[GGA-PBE] monoclinic Sc5GaN6 (space group C2/m): average volume per atom = 11.3 Å^3/atom